Calculated properties

With MACE-MPA-0 (machine-learned potential), we obtain for NaBe₂Zn₂P₃ (#12) a ΔE_mix vs. R-3m NaBe₄P₃ and R-3m NaZn₄P₃ of 87.68 meV atom⁻¹.

With LDA, we obtain for a neutral P vacancy (10-fold site) in Ni12P5 (P-1) (34-atom cell, P-rich) (remark: doubtful: it includes the strain energy of another functional's geometry) a formation energy of 2.99 eV.

Calculations on Nb6CuP2 (P-62m) with LDA (VWN) yield an average DOS within approximately ±0.4 eV of the Fermi level of 0.758 states/eV per atom.

With HSE06, we obtain for a (100)-oriented NaNpCO₅ surface (#31) (thickness t = 4.9 Å) an ionization potential (IP) of 5.59 eV.

With r2SCAN, we obtain for Fe4Cu3CdO12 (Im-3) an average DOS within approximately ±0.4 eV of the Fermi level of 0.235 states/eV per atom, a DOS spin polarization near EF of 12.98 % and a maximum spin magnetic moment on a single atom of 3.249 μB.

Calculations on a neutral Al vacancy (site 2 of 5) in Mo2CoAl9 (P1) (36-atom cell, from the pure elements) with PBEsol yield a formation energy of 1.92 eV.

With MACE-MPA-0+D3(BJ) (machine-learned potential), we obtain for Se incorporated on the S sublattice in InSbS (#12) (sublattice concentration 1/12) a substitution energy E_sub of 0.23 eV.

With r2SCAN, we obtain for TaNb₉C₅ (#156) an a-axis length of 3.130 Å and a c lattice constant of 24.90 Å.

With PET-OMat-S (machine-learned potential), we obtain for CoCuInBi (#26) a volume of 18.6 A^3/atom.

Calculations on a neutral N-site vacancy (site 1 of 2) in Al₂NP (#156) (vs. pure elements, 32 atoms/cell) with WC (remark: doubtful: it includes the strain energy of another functional's geometry) yield a formation energy of 4.40 eV.

With PBEsol, we obtain for the (11-20) surface of In5N2As2Sb (R3m) (6.0 Å film) (remark: doubtful: the gap is so narrow that the bands may be crossed or inverted) a calculated minimum direct band gap of 0.442 eV.

With AM05, we obtain for As incorporated on the Te sublattice in Mg₂SiTe₄ (#121) (sublattice concentration 1/20) a calculated electronic gap between occupied and empty levels of 0.487 eV.